1T-titanium disulfide by r2SCAN+rVV10 → bulk over shear modulus 1.38, longitudinal sound speed 5.09 km/s, transverse sound speed 3.09 km/s, mean sound speed 3.41 km/s, Debye temperature 379 K, minimum lattice thermal conductivity 0.87 W/(m K); vs expt.: Debye temperature 234 K (powder, calorimetric, from T^3 term, counting one atom per formula unit, low-temperature heat capacity)
InS8Zr5 (No. 12) by r²SCAN (remark: metallic, and in good metals electrons carry most of the heat) → bulk over shear modulus 1.89, longitudinal sound speed 4.65 km/s, transverse sound speed 2.59 km/s, mean sound speed 2.89 km/s, Debye temperature 306 K, minimum lattice thermal conductivity 0.70 W/(m K)